- Al on Ga's site with added F near the interface of amorphous Al2O3 on amorphous InGaZnO4, 2.2 Å into the amorphous InGaZnO4 from interface 1: HSE (remark: one site in one model; includes a wider rearrangement of the stack; an unsure charge correction; not checked against measurements) binding energy (positive if bound) relative to interstitial F 6.3 Å into the amorphous InGaZnO4 (Fermi level at mid-gap of amorphous InGaZnO4) 0.15 eV